{"compound": "hexagonal-diamond germanium", "system": "under +1.5% shear between [0001] and [11-20]", "method": "B1WC", "calculated Eg [eV]": 0.51}
{"compound": "NaBHfO₄", "space_group": "I-4", "method": "r2SCAN meta-GGA", "calculated Eg [eV]": 4.82}
{"compound": "η-Ti₃N₂", "system": "under 20 GPa", "method": "r2SCAN meta-GGA", "remark": "without LO-TO splitting", "highest Γ-point phonon frequency [cm^-1]": 620}
{"compound": "full-Heusler Co₂FeAl", "system": "uniaxial ε_[111] = +1.5%, ε⊥ = 0", "method": "SevenNet-0 (machine-learned potential)", "remark": "without LO-TO splitting", "highest Γ-point phonon frequency [cm^-1]": 309}